Calculated properties

| Crystal | Space group | System | Theory | Configurational energy relative to the ordered R3m structure containing 25% unlike pairs [meV/atom] |
|---|---|---|---|---|
| ordered Ga₀.₅Al₀.₅P | R3m | ordering with R3m symmetry, 38% of pairs unlike | DFT-PBE | 0.543 |
| Al₂B₂GaN₅ | R3m | ordering with R3m symmetry, 0% of pairs unlike | DFT-PBEsol | -9.679 |